Calculated properties

compound	system	functional	remark	result
Pca2_1 Hf<sub>0.5</sub>Zr<sub>0.5</sub>O<sub>2</sub> (100) slab in vacuum (6 cation layers)	polar axis c, Hf and Zr in alternate planes, with 1 H2O taken up on each face per 26 Å² cell	one-shot HSE06 on r²SCAN+rVV10 orbitals and geometries	not checked against measurements	total energy referenced to the bulk monoclinic (P21/c) crystal and isolated H<sub>2</sub>O molecules at T = 0 K 170.7 meV per cation; bulk energy of the parent phase with respect to monoclinic P21/c bulk 66.1 meV per cation
M-phase (P21/c) HfO<sub>2</sub> (110) film with 8 layers of metal ions and vacuum on both sides	with 3 H2O taken up on each face per 38 Å² cell	r²SCAN+rVV10	not checked against measurements	total energy referenced to the bulk monoclinic (P21/c) crystal and isolated H<sub>2</sub>O molecules at T = 0 K -82.4 meV per cation
unsupported 8-cation-layer ZrO<sub>2</sub> (011) slab cleaved from the centrosymmetric orthorhombic Pbcn phase	indexed on a 5.0 × 5.6 × 5.2 Å cell, with 3 H2O taken up on each face per 38 Å² cell	one-shot HSE06 on r²SCAN+rVV10 orbitals and geometries	not checked against measurements; the Pbcn crystal isn't quite a minimum	total energy referenced to the bulk monoclinic (P21/c) crystal and isolated H<sub>2</sub>O molecules at T = 0 K 92.8 meV per cation